C on B's site in h-BN (P63/mmc) (net spin 0 μB at charge +1 and 1 μB at charge 0) was studied in DD-r²SCAN, where its mass-weighted displacement ΔQ between the charge states (+1/0) equals 0.74 amu^½ Å and its largest displacement of an atom between the charge states (+1/0) equals 0.16 Å.
Within LAK on r²SCAN geometries, an O atom (bonded to 3 Ga; 3.33 Å from the defect) at interstitial H (charge -1; as a hydroxyl; nearest metals Ga at 2.4 Å, Ga at 2.6 Å, Ga at 3.0 Å, Ga at 3.4 Å and Ga at 3.4 Å) in amorphous form of Ga2O3 (remark: such values missed their lab check; a learned potential made the glass; metals trap two of the electrons; includes a lasting rearrangement of the glass) is found to have a quadrupole coupling C_Q of ¹⁷O of 3.84 MHz.
A surface Hf atom (bonded to 6 O, and to O of the adsorbate; 1.6 Å below the adsorbate-free surface's top heavy atom) beside intact adsorbed RuCpEt(CO)2 on hydroxylated (-111) face of monoclinic-phase HfO2 bearing 2.3 terminal and 2.3 bridging OH groups per square nanometer (θ = 0.76 nm⁻²) was studied in r²SCAN ΔSCF on r²SCAN+rVV10 geometries (remark: its lab check passed, but had no case like this; less sure for a transition metal in a compound), where its core-level Hf 4f7/2 binding-energy shift (relative to the substrate's own line) equals 0.29 eV, its initial-state part of the Hf 4f7/2 shift (relative to the substrate's own line) equals 0.24 eV and its final-state (screening) part of the Hf 4f7/2 shift (relative to the substrate's own line) equals 0.05 eV.
The etch step (*Ge)GeH2Cl → *GeCl + GeH2(g) (GeH2 leaving) on Ge(111), with one H on each top Ge atom (1.25 nm² cell) was studied in HSE06-D3(BJ)//r²SCAN+rVV10 (remark: r2SCAN+rVV10 missed its lab check on desorption), where its reaction energy (to the separated products) equals 2.35 eV.
the reaction RhCp(CO)* → Rh(CO)* + (Cp)* on Rh(100) was studied in rev-vdW-DF2, where its Rh-C distance in the transition state (breaking bond) equals 2.79 Å, its magnitude of the transition state's imaginary frequency (rigid slab) equals 88 cm-1, its net Bader charge on the adsorbate in the transition state equals -0.50 e and its zero-point correction to the forward barrier equals -0.01 eV.
Within rev-vdW-DF2//r²SCAN+rVV10, the etch step (*Si)GeCl3 + *Si-Cl → *Si-*Si + GeCl4(g), where the two that stay were already bonded before the step (GeCl4 leaving, with a neighbour's Cl; once the site has reacted with 2 HCl) on Cl-terminated Si0.5Ge0.5(100)-(2×1) with one Cl per dimer atom (Ge site, reactant r(Ge-Cl) = 2.15, 2.16, 2.16 Å and r(Ge-Si) = 2.45 Å, rupture of the 2.45 Å bond, A_cell = 1.22 nm²) (remark: not checked against measurements; includes the strain of a crowded layer; may include the relief of strain in an etched pit; one random arrangement of the alloy) is found to have a reaction energy (to the adsorbed products, before desorption) of 1.16 eV.
diffusion of the interstitial Cu along the (10-12) twin boundary in WC-type TaN was studied in RPBE (remark: not checked against measurements; a path might leave an antisite behind), where its migration barrier in the easiest direction minus the bulk's equals -3.39 eV and its migration barrier in the easiest direction minus the bulk's, plus the segregation energy equals -8.28 eV.
Within r²SCAN+rVV10, the reaction Si-OH + CH3OH → Si-OCH3 + H2O of one molecule with one Si-OH bond in amorphous SiO2 network averaging 1/6 OH group per Si atom (model stoichiometry Si36O75H6) (for one reaction site picked to give a low-energy transition state, where O joining 1 H and 1 Si at 121° is displaced from Si bonded to 4 O, breaking a 1.61 Å bond) (remark: barely checked against measurements; the glass is a bond-switching model; probably about 0.2 eV too low, to judge by coupled cluster on molecules; the highest of 2 saddles; includes a lasting rearrangement of the glass) is found to have a transition-state energy (relative to the free gas and the empty glass) of 0.60 eV.
the attack of HF2⁻, accompanied by NH4⁺, that cleaves the W–O bond of WO2(OH)-OWO2OH (a molecular model of WO3) in water (microsolvated by 3 additional H2O, c(preassociated etchant) = 1 mol/L, entering ligand first adds to the metal center) was studied in LC-ωPBE-D3(BJ)/SMD//B3LYP-D4 (remark: this method missed its lab check; the vibrations don't confirm a saddle; includes the metal's uptake of water; the metal may hold too few waters; forms with a further bridge, which can be much lower, were left out), where its Gibbs energy of the third transition state relative to the separated reactants (W-O breaks, 25 °C) equals -52.7 kJ/mol.
Within r2SCAN, phosphorus at the (0001)/(0001) ruthenium–titanium coincidence interface (most open Ru site, substitutional, solute density 1 per 1.01 nm², matching ratio 16:13 surface cells, θ = 13.9°, Ti strain of 2.2% and 2.2%) (remark: not checked against measurements; an idealized interface, with no sites tried inside the Ti; a lower structure may exist) is found to have a segregation energy from a substitutional site in bulk Ru (negative if bound) of -1.65 eV.
A silicon self-interstitial (Si_i) in 3C-SiC (F-43m, no. 216) (net spin moment: 1 μB for charge +1, 0 μB for charge 0) was studied in DD-r²SCAN (remark: one charge is never the lowest (negative U); such values missed their lab check), where its vertical emission energy if radiative (electron capture at charge +1) equals 0.59 eV, its vertical photoionization energy (electron release from charge 0) equals 1.22 eV, its vertical emission energy if radiative (hole capture at charge 0) equals 1.38 eV and its vertical photoionization energy (hole release from charge +1) equals 2.02 eV.
Within ωB97M-V/C-PCM//B3LYP-D4, the silicon nitride wet-etch step in which H2O cleaves the Si-N bond of the model cluster SiF3-NHSi(NH2)3 in aqueous solution (extra explicit H2O: 3, medium: pure water, mechanism: associative) (remark: this method missed its lab check; the change with temperature is unreliable; ωB97M-V's Si-N barriers are far below those from measured etch rates) is found to have a log10 of the Eyring rate per bond in s⁻¹ (80 °C, in pure water) of 4.2 and a log10 of the Eyring rate per bond in s⁻¹ (160 °C, in pure water) of 5.5.
The band of the Si-H stretch of SiH bonded to four Mo (one mode per cell) at the reacting site before the step SiH2* → SiH* + H* (earlier: SiH4 dissociates at its bond to H, then the fragment gives H to the face) on clean Mo(110) surface (cell area 1.1 nm²) was studied in rev-vdW-DF2, where its mean length of the stretching bonds equals 1.499 Å.
the transformation of H2O2 plus GeH2F(SiH3) into H2O plus GeH2F(OSiH3) under aqueous conditions (pure water as a continuum only, non-dissociated solutes at 1 mol/L) was studied in DLPNO-CCSD(T)/CBS//B3LYP-D4 plus ωB97M-V/SMD solvation (remark: checked against only a few measurements), where its Gibbs energy of reaction at 25 °C equals -455.6 kJ/mol.
A free-standing (010) nanofilm (thickness 0.17 nm) of orthorhombic palladium silicide (PdSi) (Pnma, no. 62) (1-atom-thick layer) was studied in PBEsol on rescaled r²SCAN geometries (remark: this method missed its lab check on elements' work functions; as cut, the layer is separate chains rather than a bonded sheet; partly reconstructed from the ideal cut), where its work function equals 4.77 eV.
the gas-phase dissociative electron attachment e⁻ + P(NEt2)2(OH) → P(NEt2)(OH)⁻ + NEt2 was studied in ωB97M-V//ωB97X-D3(BJ) (remark: not checked against measurements), where its thermochemical threshold energy at 0 K equals 2.49 eV.
Within rev-vdW-DF2, SiCl4* on Si-precovered Ni-terminated δ-Ni2Si(100) (cell axes ordered b < a < c, 13.4 Si per nm²) (surface cell area 1.05 nm²) is found to have a longest Cl-Si bond length within the adsorbate of 2.04 Å.
Vanadium replacing copper in cuprite Cu2O was studied in HSE06, where its distance from the V atom to its nearest neighbour, O (charge +1) equals 1.84 Å, its displacement of the V atom from the lattice site (charge +1) equals 0.14 Å, its distance from the V atom to its nearest neighbour, O (charge 0) equals 1.94 Å and its displacement of the V atom from the lattice site (charge 0) equals 0.00 Å.
Within DD-PBE0 on HSE06 geometries, a nitrogen self-interstitial neighboring a nitrogen self-interstitial (N_i–N_i) in w-AlN (charge -1, spin 1/2, about C1 symmetry, nucleus: Al with 4 N at 1.82 to 1.90 Å, 4.18 Å from the atom with the most spin) is found to have a quadrupole coupling eQVzz/h of ²⁷Al of -5.12 MHz and a net spin on the atom (in its Voronoi cell) of 0.006 electrons.
the reactant complex of the gas-phase ligand exchange MoCp2Cl2 + AlCl3 → MoCpCl3 + AlCpCl2 (singlet spin state) was studied in ωB97M-V//ωB97X-D3(BJ) (remark: not checked against measurements; spin-contaminated), where its enthalpy at 298 K relative to the separated reactants equals -158.4 kJ/mol.
the reaction ZrBr4* + AlCl2* → AlBrCl2* + ZrBr3* on Al-terminated D023-ZrAl3(110) was studied in optB88-vdW//rev-vdW-DF2 (remark: this method puts whole depositions too far uphill), where its reaction energy (each species adsorbed separately) equals 0.38 eV.
Within HSE06, gallium replacing hafnium neighboring a vacant oxygen site (Ga_Hf–Va_O) in ordered Hf0.5Zr0.5O2 (Pc, no. 7) (polar orthorhombic phase, Hf and Zr in alternate (001) planes, charge -2, spin 1/2, on the O site with 2 Hf and 1 Zr at a mean 2.11 Å, about C1 symmetry, nucleus: O with 1 Hf at 2.02 Å, 1 Ga at 2.04 Å and 1 Zr at 2.15 Å, 4.19 Å from the atom with the most spin) is found to have a net p spin on the atom (in its PAW sphere) of 0.006 electrons.
An O atom (bonded to 1 Ga and 2 Zn; 3.05 Å from the defect) at an O vacancy holding one H (charge +1; as H on metal; the missing O was bonded to 1 Ga and 2 Zn; nearest metals Ga at 1.8 Å, Zn at 1.9 Å, Zn at 2.6 Å, Zn at 3.4 Å and Ga at 3.4 Å) in amorphous Ga-Zn oxide (Ga:Zn = 1:2) was studied in LAK on r²SCAN geometries (remark: such values missed their lab check; a learned potential made the glass), where its quadrupole coupling C_Q of ¹⁷O equals -3.88 MHz.
diffusion of the pair of substitutional P and a vacancy on Ni sites along the Σ5 (310)[001] symmetric tilt grain boundary in CsCl-type NiAl was studied in PBEsol (remark: not checked against measurements), where its segregation energy from the same defect in bulk NiAl (negative if bound) equals -2.05 eV.
Within r²SCAN+rVV10, a top Y atom (originally bonded to 5 O) carrying 3 Cl and 1 DME (the surface has 3 H on its O atoms; DME = 1,2-dimethoxyethane) on bare bixbyite Y2O3(111) (1.94 nm² cell) (remark: a state may be metastable) is found to have a Bader charge of the Y atom of 2.19 e, a total Bader charge of the ligands of -2.44 e, an outward displacement of the Y atom of 0.79 Å, a length of the Y atom's shortest bond to the surface of 2.16 Å and a number of the Y atom's remaining bonds to the surface of 3.
An O atom (bonded to 3 Si at 1.76 to 1.78 Å; 5.0 Å from the defect's centre; 5.9 Å into the amorphous SiO2 from the interface) at an O vacancy (charge +2; 2.7 Å into the amorphous SiO2 from the interface) in a stack of amorphous SiO2/monolayer MoS2 stack was studied in HSE06 on HSE06+D3(BJ) geometries (remark: one small model of the interface; atoms move off their sites; not converged with the cell's size), where its intrinsic-atomic-orbital (IAO) charge of O (ground state) equals -0.84 e.
Silver replacing zirconium (Ag_Zr) in orthorhombic perovskite ZrPbO3 (Pbam, no. 55) was studied in r²SCAN with HSE06 band edges, where its lowest stable charge equals -3 e.
ZnO in the flat-layer P6_3/mmc-type hexagonal structure (planarity imposed), 8.33% of cation sites occupied by Be (film constrained in plane to the (0001) net of the wurtzite phase, equibiaxial strain -3%, alloy modeled by one Zn44Be4O48 SQS) was studied in PBEsol (remark: not checked against measurements), where its energy relative to the wurtzite film equals 324.6 meV per formula unit.
Within RPBE//r²SCAN+rVV10, the removal of one surface atom as AlF3(g) on rearranged model of F-containing a-Al2O3 with HF adsorbed at an areal density of 7.2 nm⁻² (1.11 nm² surface cell) (remark: not checked against measurements; a rebuilt layer, which a real surface needn't reach; an upper bound; one patch of a glass that a learned potential made) is found to have a removal energy (at the easiest site found, with any ligands taken from the surface) of 1.63 eV.
Within HSE06, interstitial H in amorphous In-Sn-Zn oxide (In:Sn:Zn = 1:1:1) (150-atom sample no. 1) (remark: a learned potential made the glass; not checked against measurements; the RPA puts such levels lower in energy) is found to have a transition level below conduction band (+1/-1, between each charge's most stable site, counting only the hydride at -1) of -1.40 eV and a transition level below conduction band (+1/-1, between each charge's most stable site) of -1.05 eV.
a single In_ad on bare, dimerized Si(100) (buckled, p(2×2)) was studied in r²SCAN+rVV10 (remark: this method missed its lab check on metal adatoms; may depend on the cell and k-mesh), where its adsorption energy from the free atom (negative if bound) equals -2.751 eV.
the water-solvated [MoO2(C2HO4)2(C2H2O4)] complex (octahedral, singlet, ligand bound by 4 carboxyl O, protonated at carboxyl O ×4; ligand, in any protonation state: oxalate) was studied in ωB97M-V/SMD//B3LYP-D4 with 12 explicit outer waters, where its total intrinsic atomic orbital charge on the outer waters equals 0.42 e.